{"compound": "aqueous [Mn(H2O)6]³⁺", "system": "octahedral, quintet", "method": "B3LYP-D4/C-PCM with no outer waters", "shortest bond length from Mn to water [Å]": 1.959, "longest bond length from Mn to water [Å]": 2.159}